First-principles data

Formula, Symmetry, System, Theory, Remark, Result
MoSi2, I4/mmm, "free-standing 0.77 nm diameter [001] nanowire, 27 atoms per repeat, as Mo9Si18", PBEsol on rescaled r²SCAN geometries, this method missed its lab check on elements' work functions, work function 4.46 eV
adlayer of EtCp on Si-terminated CoSi2(111), -, 1.49 nm² cell, rev-vdW-DF2, -, work function (0.7 per nm²) 4.51 eV; mean Bader charge per adsorbate (0.7 per nm²) -0.68 e; work function (1.3 per nm²) 4.13 eV; mean Bader charge per adsorbate (1.3 per nm²) -0.74 e; work function (2.0 per nm²) 3.88 eV; mean Bader charge per adsorbate (2.0 per nm²) -0.79 e